First-principles data

We ran r2SCAN+rVV10 on Na2Zn3(SeO3)4·2H2O (C2/c) and found that its number of 3d electrons per zinc atom in filled states is 9.9, its occupied Zn 3d band center relative to the valence band maximum is -4.26 eV, its number of 1s electrons per hydrogen atom in filled states is 0.4, its occupied H 1s band center relative to the valence band maximum is -6.64 eV, its number of 4p electrons per selenium atom in filled states is 2.1 and its occupied Se 4p band center relative to the valence band maximum is -4.79 eV. We ran r2SCAN on Ir2S3 (R-3c) and found that its number of 5d electrons per iridium atom in filled states is 7.6, its occupied Ir 5d band center relative to the valence band maximum is -2.94 eV, its number of 3p electrons per sulfur atom in filled states is 4.4 and its occupied S 3p band center relative to the valence band maximum is -4.57 eV. When In2CaGe (P4/mmm) is calculated with r2SCAN, the number of 4p electrons per germanium atom in filled states is 2.9 and the normalized first moment of the occupied Ge 4p projected density of states about E_F is -2.23 eV. When C12H20CoN2O12 (P-1) is calculated with r2SCAN+U+rVV10, the number of 2p electrons per nitrogen atom in filled states is 2.4, the occupied N 2p band center relative to the valence band maximum is -7.22 eV, the number of 1s electrons per hydrogen atom in filled states is 0.5, the occupied H 1s band center relative to the valence band maximum is -7.01 eV, the number of 3d electrons per cobalt atom in filled states is 7.2 and the occupied Co 3d band center relative to the valence band maximum is -2.03 eV. When Ba3In2Al3 (P63/mmc) is calculated with r2SCAN, the number of 5p electrons per barium atom in filled states is 5.9, the normalized first moment of the occupied Ba 5p projected density of states about E_F is -14.07 eV, the number of 5s electrons per indium atom in filled states is 1.4, the normalized first moment of the occupied In 5s projected density of states about E_F is -5.09 eV, the number of 5p electrons per indium atom in filled states is 2.8 and the normalized first moment of the occupied In 5p projected density of states about E_F is -1.67 eV. We ran r2SCAN on albite (AlNaSi3O8) and found that its number of 3p electrons per aluminum atom in filled states is 0.7, its occupied Al 3p band center relative to the valence band maximum is -3.36 eV, its number of 3p electrons per silicon atom in filled states is 0.9, its occupied Si 3p band center relative to the valence band maximum is -4.47 eV, its number of 2p electrons per oxygen atom in filled states is 5.2 and its occupied O 2p band center relative to the valence band maximum is -2.60 eV. We ran r2SCAN on MgInGa2 (P4/mmm) and found that its number of 5s electrons per indium atom in filled states is 1.2, its normalized first moment of the occupied In 5s projected density of states about E_F is -5.34 eV, its number of 5p electrons per indium atom in filled states is 2.1, its normalized first moment of the occupied In 5p projected density of states about E_F is -4.05 eV, its number of 4s electrons per gallium atom in filled states is 1.4 and its normalized first moment of the occupied Ga 4s projected density of states about E_F is -5.49 eV. When UVB4 (Pbam) is calculated with r2SCAN, the number of 2p electrons per boron atom in filled states is 2.4 and the normalized first moment of the occupied B 2p projected density of states about E_F is -4.26 eV. We ran r2SCAN on CuPd9Ta2 (P4/mmm) and found that its number of 5d electrons per tantalum atom in filled states is 3.6, its normalized first moment of the occupied Ta 5d projected density of states about E_F is -3.69 eV, its number of 4d electrons per palladium atom in filled states is 9.2, its normalized first moment of the occupied Pd 4d projected density of states about E_F is -3.42 eV, its number of 3d electrons per copper atom in filled states is 9.8 and its normalized first moment of the occupied Cu 3d projected density of states about E_F is -1.83 eV. When CuSc2Sb (Amm2) is calculated with r2SCAN, the number of 5p electrons per antimony atom in filled states is 4.1 and the normalized first moment of the occupied Sb 5p projected density of states about E_F is -3.50 eV. We ran r2SCAN on Pb5Bi17O43P5 (Cm) and found that its number of 6p electrons per bismuth atom in filled states is 1.4, its occupied Bi 6p band center relative to the valence band maximum is -3.48 eV, its number of 3p electrons per phosphorus atom in filled states is 1.1, its occupied P 3p band center relative to the valence band maximum is -5.05 eV, its number of 2p electrons per oxygen atom in filled states is 5.0 and its occupied O 2p band center relative to the valence band maximum is -2.62 eV. We ran r2SCAN on Cu3Ni4Fe (I4/mmm) and found that its number of 3d electrons per iron atom in filled states is 6.6, its normalized first moment of the occupied Fe 3d projected density of states about E_F is -3.53 eV, its number of 3d electrons per nickel atom in filled states is 8.9, its normalized first moment of the occupied Ni 3d projected density of states about E_F is -1.83 eV, its number of 3d electrons per copper atom in filled states is 9.7 and its normalized first moment of the occupied Cu 3d projected density of states about E_F is -3.05 eV. When BiF4 (I4/mmm) is calculated with r2SCAN+rVV10, the number of 6s electrons per bismuth atom in filled states is 1.5, the occupied Bi 6s band center relative to the valence band maximum is -8.14 eV, the number of 6p electrons per bismuth atom in filled states is 0.9, the occupied Bi 6p band center relative to the valence band maximum is -4.47 eV, the number of 2p electrons per fluorine atom in filled states is 5.5 and the occupied F 2p band center relative to the valence band maximum is -2.66 eV. When CaBi3S6 (P21/m) is calculated with r2SCAN+rVV10, the number of 6s electrons per bismuth atom in filled states is 1.9, the normalized first moment of the occupied Bi 6s projected density of states about E_F is -10.02 eV, the number of 6p electrons per bismuth atom in filled states is 2.2, the number of 3p electrons per sulfur atom in filled states is 4.8 and the normalized first moment of the occupied S 3p projected density of states about E_F is -2.13 eV. When Al6Au3La2 (P-62m) is calculated with r2SCAN, the number of 5d electrons per lanthanum atom in filled states is 2.2, the normalized first moment of the occupied La 5d projected density of states about E_F is -2.35 eV, the number of 4f electrons per lanthanum atom in filled states is 0.2, the normalized first moment of the occupied La 4f projected density of states about E_F is -1.85 eV, the number of 5d electrons per gold atom in filled states is 9.5 and the normalized first moment of the occupied Au 5d projected density of states about E_F is -5.52 eV. When Pt5Ni2Mo (Pbam) is calculated with r2SCAN, the number of 4d electrons per molybdenum atom in filled states is 5.1, the normalized first moment of the occupied Mo 4d projected density of states about E_F is -3.65 eV, the number of 3d electrons per nickel atom in filled states is 8.8, the normalized first moment of the occupied Ni 3d projected density of states about E_F is -1.83 eV, the number of 5d electrons per platinum atom in filled states is 8.9 and the normalized first moment of the occupied Pt 5d projected density of states about E_F is -3.86 eV. We ran r2SCAN on AuCuNa4As2 (C2/m) and found that its number of 3d electrons per copper atom in filled states is 9.8, its occupied Cu 3d band center relative to the valence band maximum is -2.36 eV, its number of 5d electrons per gold atom in filled states is 9.7, its occupied Au 5d band center relative to the valence band maximum is -4.42 eV, its number of 4s electrons per arsenic atom in filled states is 1.7 and its occupied As 4s band center relative to the valence band maximum is -10.39 eV. We ran r2SCAN on AgCa2Sr2 (I4_1/amd) and found that its number of 4d electrons per silver atom in filled states is 9.9 and its normalized first moment of the occupied Ag 4d projected density of states about E_F is -5.04 eV. We ran r2SCAN on Bi2MnZr3Sc3 (P-62m) and found that its number of 3d electrons per scandium atom in filled states is 1.8, its normalized first moment of the occupied Sc 3d projected density of states about E_F is -1.38 eV, its number of 4d electrons per zirconium atom in filled states is 3.2, its normalized first moment of the occupied Zr 4d projected density of states about E_F is -1.53 eV, its number of 3d electrons per manganese atom in filled states is 5.6 and its normalized first moment of the occupied Mn 3d projected density of states about E_F is -2.57 eV. When LiMn2(PO4)2·2H2O (P1) is calculated with r2SCAN+U, the number of 2p electrons per oxygen atom in filled states is 5.1 and the occupied O 2p band center relative to the valence band maximum is -4.45 eV. When C5H6ClNO4S2 (P21/c) is calculated with r2SCAN+rVV10, the number of 2p electrons per nitrogen atom in filled states is 3.8, the occupied N 2p band center relative to the valence band maximum is -5.66 eV, the number of 3p electrons per sulfur atom in filled states is 3.8, the occupied S 3p band center relative to the valence band maximum is -2.28 eV, the number of 3p electrons per chlorine atom in filled states is 5.1 and the occupied Cl 3p band center relative to the valence band maximum is -2.34 eV. We ran r2SCAN on Ti2Bi (Cmcm) and found that its number of 3d electrons per titanium atom in filled states is 3.0, its normalized first moment of the occupied Ti 3d projected density of states about E_F is -1.43 eV, its number of 6s electrons per bismuth atom in filled states is 1.6, its normalized first moment of the occupied Bi 6s projected density of states about E_F is -11.97 eV, its number of 6p electrons per bismuth atom in filled states is 3.7 and its normalized first moment of the occupied Bi 6p projected density of states about E_F is -3.82 eV. We ran r2SCAN on Mg3Pd3Al (R-3m) and found that its number of 4d electrons per palladium atom in filled states is 9.6, its normalized first moment of the occupied Pd 4d projected density of states about E_F is -3.68 eV, its number of 3p electrons per aluminum atom in filled states is 2.7 and its normalized first moment of the occupied Al 3p projected density of states about E_F is -3.16 eV. We ran r2SCAN on Ru12Sc2P7 (P-6) and found that its number of 3d electrons per scandium atom in filled states is 1.8, its normalized first moment of the occupied Sc 3d projected density of states about E_F is -2.15 eV, its number of 4d electrons per ruthenium atom in filled states is 7.3, its normalized first moment of the occupied Ru 4d projected density of states about E_F is -2.79 eV, its number of 3p electrons per phosphorus atom in filled states is 3.4 and its normalized first moment of the occupied P 3p projected density of states about E_F is -5.29 eV.